According to r2SCAN on r2SCAN+rVV10 geometries, intact adsorbed SiMe3(NMe2) on amorphous SiO2 with 4.1 OH per nm² (coverage 0.69 per nm²) (remark: one small patch, and a learned potential made the glass; the surface is metastable, as it has a lower form) has a ΔE_vac relative to the adsorbate-free surface of -0.49 eV. According to r2SCAN on r2SCAN+rVV10 geometries, intact adsorbed Ti(NMe2)4 on bare a-InGaZnO4 surface (surface coverage 0.86 nm⁻²) (remark: one small patch, and a learned potential made the glass; at best metastable, as a reacted form is lower) has a ΔE_vac relative to the adsorbate-free surface of -1.48 eV. At the r2SCAN on r2SCAN+rVV10 geometries level, the adsorbed product of the step O-H* + (O)2MoF4* → (O)3MoF3* + HF (earlier: MoF6 binds at O-H and loses F as HF, then the grafted group loses F as HF to another O-H) on hydroxylated α-Al2O3(0001) surface with 15.3 bridging OH groups per nm² (surface coverage 0.73 nm⁻²) (remark: the product may have lower forms) shows a ΔE_vac relative to the adsorbate-free surface of 1.38 eV. According to r2SCAN on r2SCAN+rVV10 geometries, intact adsorbed octafluorocyclobutane on hydroxylated (-111) surface of monoclinic HfO2 with 2.3 terminal and 2.3 bridging OH groups per nm² (surface coverage 0.76 nm⁻²) has a ΔE_vac relative to the adsorbate-free surface of -0.26 eV. At the r2SCAN on r2SCAN+rVV10 geometries level, reacted CO2 (turned into C2H3O2 (with CH3 from the slab, on Si)) on (111) face of silicon in which each topmost atom carries one CH3 (surface coverage 0.87 nm⁻²) (remark: other products may be lower) shows a ΔE_vac relative to the adsorbate-free surface of -0.02 eV. At the r2SCAN on r2SCAN+rVV10 geometries level, reacted HF (split into F (on Si) and H (on N)) on pristine β-Si3N4(0001) (surface coverage 0.67 nm⁻²) (remark: the surface is metastable, as it has a lower form; other products may be lower) shows a ΔE_vac relative to the adsorbate-free surface of 0.00 eV.